{"compound": "LaBiAl2O6", "space_group": "P4/mmm", "method": "DD-RSH-CAM", "calculated band gap [eV]": 4.94}